Task: estimate the DFT-r2SCAN result for Sc4N3 (space group Pm-3m).
Answer: shear modulus 130 GPa and Young's modulus 313 GPa

Q: What does r²SCAN with independent particles and HSE06's gap, where absorption reaches 1 per μm give for Ca2AgCuO4 (space group Cmce) (remark: by direct transitions alone, 0.10 eV above the indirect gap)?
A: The photon energy at which absorption reaches 1 per μm is 1.01 eV.

Task: estimate the isotropic Eliashberg theory in r²SCAN result for TaPdPt2 (space group Pmmn).
Answer: superconducting temperature by isotropic Eliashberg theory in r2SCAN 0.0 K

Q: What does DFT-r2SCAN give for Ba3C6F5 (space group P3m1)?
A: The energy of formation is -2.23 eV per atom.

Q: What does r²SCAN+rVV10 give for In2Se5 (space group C2)?
A: The calculated least direct gap is 1.52 eV.

Task: estimate the r²SCAN+D4 result for Cd2Te3I4 (space group P-3m1).
Answer: net moment 0.00 μB per atom

Task: estimate the DFT-r2SCAN result for NiFe2AlTe2 (space group P63/mmc).
Answer: lowest plasma frequency of any direction 0.61 eV, highest plasma frequency of any direction 2.01 eV, plasma frequency along a 2.01 eV, plasma frequency along b 2.01 eV, plasma frequency along c 0.61 eV and root-mean-square Fermi velocity 2.52 10⁵ m/s

Q: What does DFT-r2SCAN give for Ti2B2C (space group R-3m)?
A: The phonon-limited resistivity at 300 K along the best direction in r2SCAN, with any correction for spin-orbit coupling is 8.49 μΩ cm.

Q: What does DFT-r2SCAN give for a (331) slab of cobalt digermanide (space group Fm-3m) (no spin)?
A: The surface energy is 1.17 J/m².

Task: estimate the DFT-HSE06 result for BeAs2 (space group C2/c).
Answer: calculated band gap 1.01 eV

Q: What does DFT-r2SCAN give for the (21-1) surface of Li3CaSbO5 (space group P-1)?
A: The ionization potential is 5.43 eV.

Task: estimate the DFT-HSE06 result for LiCo4AlO8 (space group F-43m) (temperature: 300).
Answer: lattice thermal conductivity in its best direction at 300 K by the Boltzmann equation in HSE06 77.49 W/(m K), mean lattice thermal conductivity with one isotope of each element at 300 K by the Boltzmann equation in HSE06 78.24 W/(m K), share of the heat-carrying phonons' scattering that is by four-phonon collisions at 300 K by the Boltzmann equation in HSE06 1.4 %, free path beyond which half of the heat is carried at 300 K by the Boltzmann equation in HSE06 289.4 nm, lattice thermal conductivity along a at 300 K by the Boltzmann equation in HSE06 77.49 W/(m K) and lattice thermal conductivity along b at 300 K by the Boltzmann equation in HSE06 77.49 W/(m K)

Q: What does DFT-r2SCAN give for BeB7P8 (space group F-43m)?
A: The shear modulus is 118 GPa and the Young's modulus is 283 GPa.

Task: estimate the AMSET without the carriers' screening of phonons (r²SCAN's bands fitted to HSE06's, with spin-orbit coupling) result for ruthenium tetraphosphide (space group P21/c) (temperature: 600, bands: hse06, carriers: holes, doping: 19).
Answer: mobility of holes at 600 K by AMSET 114 cm²/(V s), mobility of holes at 600 K by AMSET along the second-best axis 96 cm²/(V s), share of polar phonons in the pure crystal's scattering of holes at 600 K 95 %, rate at which polar phonons scatter holes in the pure crystal at 600 K 26.5 per ps, mobility with 10¹⁹ holes per cm³ at 600 K by AMSET 76 cm²/(V s) and conductivity with 10¹⁹ holes per cm³ at 600 K by AMSET 122 S/cm

Task: estimate the DFT-r2SCAN result for beryllium sulphide (space group P63mc).
Answer: lattice thermal conductivity in its best direction at 300 K by the Boltzmann equation in r2SCAN 116.90 W/(m K)

Q: What does GW (G0W0 from r²SCAN) give for Cs4SnO4 (space group C2/c) (start: r²SCAN)?
A: The calculated band gap is 4.65 eV.